DFT results

Q³ α-cristobalite SiO₂(101) surface (4.9 SiOH nm⁻²), band of the skeletal bend at Si bonded to C and three O (mixed with the skeletal bend at C bonded to two C and Si; skeletal bend at CH bonded to two C; one mode per cell) at the reacting site after the step O-H* + SiPh(OMe)3 → O-SiPh(OMe)2* + MeOH, in-plane cell area of 1.6 nm² by r2SCAN+rVV10 (remark: the product may have lower forms) => proportion of the band due to the named motion 31 %
gas-phase reaction HfEt(OMe)3 → HfEt(OMe)2 + OMe by a collision-limit estimate on CCSD(T)//PBE0-D3(BJ) (remark: not checked against measurements) => log₁₀ of the upper-bound high-pressure-limit rate coefficient in s⁻¹ at 200 °C -38.6, log₁₀ of the upper-bound high-pressure-limit rate coefficient in s⁻¹ at 300 °C -28.4, log₁₀ of the upper-bound high-pressure-limit rate coefficient in s⁻¹ at 400 °C -21.2
InGaZnO₄ in the amorphous phase, In atom (neighbours O at 2.03, 2.13, 2.18 and 2.20 Å; nearest metal Zn at 3.03 Å; 1.82 Å from the defect) with the most spin in its sphere at an O vacancy (charge +1; the missing O was bonded to 2 In, 1 Ga and 1 Zn; nearest metals In at 1.8 Å, In at 2.1 Å, Ga at 2.1 Å, Zn at 2.7 Å and In at 3.1 Å) by DFT (r2SCAN) (remark: not checked against measurements; a learned potential made the glass; this method's Ga and In couplings were 30 to 70% too small in two measured radicals; the isotropic part lacks core polarization) => isotropic ¹¹⁵In HFCC 2459 MHz, ¹¹⁵In hyperfine coupling tensor principal component (smallest in magnitude) 2387 MHz, ¹¹⁵In HFCC (intermediate-magnitude principal component) 2391 MHz, ¹¹⁵In A-tensor principal value (largest by absolute value) 2598 MHz
solid ZrF₄ (C2/c), etch reaction ZrF4(s) + 2 NH3(g) → ZrF2(NH2)2(g) + 2 HF(g) by RPBE//r2SCAN+rVV10 (remark: only r2SCAN+rVV10 has a lab check's verdict) => overall ΔE per removed atom 2.92 eV
indium zinc oxide (amorphous, 1 In per 3 Zn), O atom (bonded to 2 In and 2 Zn; 3.90 Å from the defect) (the higher in shift of 2 such) at an O vacancy holding one H (charge -1; as H on metal; the missing O was bonded to 1 In and 3 Zn; nearest metals In at 1.4 Å, Zn at 1.8 Å, Zn at 2.1 Å, Zn at 2.7 Å and Zn at 3.3 Å) by DFT (r2SCAN) (remark: not checked against measurements; a learned potential made the glass; it may ionize in a larger cell; metals trap two of the electrons, and in HSE06 such forms are almost never as stable as charge +1; without the cell's charged background, about 0.2 eV higher per unit of positive charge; with the core hole its sign may differ) => O 1s binding energy shift in the initial-state approximation, relative to the O mean in the pristine film 0.16 eV, initial-state O 1s core-level binding energy shift relative to the same atom in the defect-free structure 0.00 eV
CH₃N(C)CH₃(ads) → N(CH₃)₂(ads) + C(ads) on mixed-terminated (Al/Ni) NiAl(110) by rev-vdW-DF2 (remark: not checked against measurements) => reaction energy E_rxn, non-interacting separate adsorbates 0.26 eV
Si(111), with one H on each top Si atom, ordered monolayer of the alkyne C8H6 (Si-H* + R-C≡CH → Si-CH=CHR*, R = phenyl), 3.91 molecules per nm², 2 per cell by r2SCAN+rVV10 on rev-vdW-DF2 geometries (remark: this kind of calculation missed its lab check; such changes were mostly too negative) => coating-induced vacuum level shift without band bending -0.94 eV
pre-reaction complex of the gas-phase reaction CH₃CH₂OH + Si(OH)(OSiH₃)₃ → H₂O + Si(OSiH₃)₃(OCH₂CH₃), singlet; second reactant: a molecular model of a lone silanol; surface modeled: silica by r2SCAN-D4//ωB97X-D3(BJ) (remark: not checked against measurements) => relative enthalpy at 298 K (vs. separated reactants) -36.9 kJ/mol
2×2 Ga adatom structure of clean GaN(0001), reaction GaCl3(g) → GaCl2* + Cl* (dissociative adsorption; GaCl2 goes to the Ga adatom and Cl to the Ga rest atom) at an adatom and the nearest rest atom (bare Ga and bare Ga), A = 1.05 nm² per surface cell by r2SCAN+rVV10 (remark: the saddle may be that of another motion) => transition-state interatomic distance of the Ga–Ga bond made in the reaction 2.83 Å, TS distance between the Cl and Ga atoms that become bonded 2.21 Å, R(Ga-Cl) in the transition-state geometry, bond broken 3.48 Å, lower bound on the imaginary frequency of the transition state 31 cm-1
gaseous BF3, name: boron trifluoride by binary-encounter-Bethe (BEB) theory on Hartree-Fock orbitals with an ωB97M-V threshold (remark: not checked against measurements; its ionization threshold is unsure) => total electron-impact ionization cross section Q_ion(500 eV) 2.69 Å², total electron-impact ionization cross section Q_ion(1000 eV) 1.74 Å²
CH₂OH_ad → HCHO_ad + H_ad on Al-terminated γ-TiAl (110) by r2SCAN+rVV10//rev-vdW-DF2 (remark: the same calculation in rev-vdW-DF2 missed its lab check; the slab's lower magnetic state isn't used) => reaction barrier measured from the adsorbed reactant 0.61 eV
monoclinic ZrO2 (P21/c), Se on O's site, charge 0, on the O site with 3 Zr at 2.05 to 2.16 Å by DFT (r2SCAN) => Q_Zr (Bader, single atom at r = 2.9 Å from the defect centre) 2.63 e, ⟨q_Bader⟩ over 2 O atoms at 3.0 Å from the defect centre -1.35 e, ⟨q_Bader⟩ over 2 O atoms at 3.2 Å from the defect centre -1.31 e, Q_Zr (Bader, single atom at r = 3.2 Å from the defect centre) 2.66 e, Q_Zr (Bader, single atom at r = 3.4 Å from the defect centre) 2.66 e, Q_O (Bader, single atom at r = 3.9 Å from the defect centre) -1.35 e
hexagonal AlN (P6₃mc), Al vacancy at the threading screw (c-type) dislocation, b = [0001], line direction [0001], lowest-energy core found, one defect every 10.0 Å along the line by HSE06 on r2SCAN geometries (remark: not checked against measurements) => -2/-3 charge-state transition energy in the bulk crystal, away from the dislocation, referenced to the bulk valence band edge 2.93 eV
interstitial Co in amorphous Si₃N₄, for q = 0, averaged over cells with only the lowest-energy site of each counted by DFT (r2SCAN) (remark: this method missed its lab check; a learned potential made the glass; the guest binds to a flaw of the glass in some cells) => nearest-neighbor distance of Co 1.96 Å
tetragonal (P42/nmc) HfO2 with Si on 6.25% of the cation sites, clamped to the polar phase's (001) plane at -3% biaxial strain, in its own lowest orientation, one quasi-random Hf30Si2O64 cell by DFT (PBEsol) (remark: the same calculation in r2SCAN+rVV10 missed its lab check; the tetragonal cell is distorted, and is tetragonal only on average) => mean static dielectric constant at fixed strain 26.3, static relative permittivity perpendicular to the film (constant strain, fourfold axis normal to the film) 20.4, smallest principal value of εr^S (static) 19.1, second-largest principal static permittivity at constant strain 25.8, largest principal static dielectric constant at fixed strain 34.0
Cu (Fm-3m), N-P pair (interstitial N and P on Cu's site), 108-site supercell by RPBE on rescaled r2SCAN geometries (remark: not checked against measurements; only an order of magnitude, with no vibrational entropy) => log₁₀ K_pair at 100 °C (dilute-limit equilibrium ratio of pair concentration to the product of isolated-solute concentrations, all per host atom) 7.7, log₁₀ K_pair at 400 °C (dilute-limit equilibrium ratio of pair concentration to the product of isolated-solute concentrations, all per host atom) 4.6
a-InGaZnO (In:Ga:Zn = 4:2:3), O atom (bonded to 3 In and 1 Ga; to 2 In and 1 Ga without the defect; 3.56 Å from the defect) at an O vacancy (charge +2; the missing O was bonded to 2 In, 1 Ga and 1 Zn; nearest metals Zn at 2.0 Å, In at 2.2 Å, Ga at 2.3 Å, In at 2.6 Å and Zn at 3.1 Å) by DFT (r2SCAN) (remark: not checked against measurements; a learned potential made the glass; without the cell's charged background, about 0.2 eV higher per unit of positive charge; with the core hole its sign may differ) => O 1s binding energy shift in the initial-state approximation, relative to the O mean in the pristine film 0.50 eV, initial-state O 1s core-level binding energy shift relative to the same atom in the defect-free structure 0.13 eV
cubic RhAl (Pm3̄m), free-standing 1.05 nm thick (110) film, 5 layers of atoms, upper face decorated with ordered nitrogen adatoms at an areal density of 8 nm⁻² by DFT (r2SCAN) (remark: magnetic here, unlike the bulk, perhaps spuriously; the adsorbed layer is unstable against desorbing as molecules) => perpendicular offset Δz of N above the highest-lying atom of the film 0.75 Å, smallest N adatom–Al nearest-neighbour separation 1.81 Å, smallest N adatom–Rh nearest-neighbour separation 1.98 Å
Si0.5Ge0.5(100)-(2×1), with one H on each dimer atom, etch step (*GeH)(*Si)2SiH + HCl(g) → (*GeH)(*Si)SiHCl + *SiH (HCl breaking the Si-Si back bond), at the Si that starts bonded to H at 1.49, Si at 2.35, Si at 2.36 and Ge at 2.46 Å, whose 2.36 Å bond breaks, 1.22 nm² cell by r2SCAN+rVV10 (remark: this method missed its lab check on barriers; a lower path may exist; one random arrangement of the alloy) => E_act (adsorbed reactants → TS) 1.36 eV, barrier height relative to the separated reactants 1.18 eV, Ea,rev 1.51 eV, ΔE‡_overall (maximum of Ej − Ei with state j after state i) 1.36 eV
the third transition state in the aqueous cleavage of the Ga-O bond of GaF2(H2O)-OGa(OH)2(H2O) (a cluster model of Ga2O3) by H3PO4, 3 further explicit waters, etchant at 1 mol/L, a path on which the metal first binds the new group; at this point: Ga-O breaks by ωB97M-V/SMD//B3LYP-D4 => WBI of the Ga–O bond to the leaving group 0.08, IAO charge on the central Ga atom 1.40 e, IAO atomic charge on the departing O atom -0.85 e
fcc Rh(111) / Pd3Si-terminated Fe2P-type Pd2Si(0001) junction, stacking from bottom to top, 16:3 coincidence cell, strain ≤ 2.1%, close-packed rows rotated by 21° from one crystal to the next by DFT (PBEsol) (remark: the same calculation in r2SCAN missed its lab check; an idealized interface; a lower structure may exist) => Wa for Pd₂Si over Rh 3.43 J/m^2
a free-standing (110) film of 5 cation layers cut from tetragonal (P42/nmc) Hf0.5Zr0.5O2, indexed on a 3.6 × 3.6 × 5.2 Å cell, Hf and Zr in alternate planes, bare by PBEsol on r2SCAN+rVV10 geometries (remark: not checked against measurements) => relative energy of the parent bulk polymorph, referenced to bulk monoclinic P21/c 106.6 meV per cation
ScPt2In (Fm-3m), r2SCAN structure by DFT (PBEsol) (remark: the lattice has imaginary phonons at 295 K in one or more functionals) => ballistic-limit conductance per cross-sectional area, current crossing the (001) plane 0.713 ×10¹⁵ S/m², ballistic-limit conductance per cross-sectional area, current crossing the (110) plane 0.784 ×10¹⁵ S/m², ballistic-limit conductance per cross-sectional area, current crossing the (111) plane 0.829 ×10¹⁵ S/m²
wurtzite Al₀.₆₇Sc₀.₃₃N with 8.33% B on the cation sublattice, (0001) layer biaxially strained by +2%, one Al₂₈Sc₁₆B₄N₄₈ quasirandom cell, no configurational averaging by DFT (PBEsol) (remark: not checked against measurements) => a lattice parameter 3.317 Å, unit-cell dimension along the c axis 4.743 Å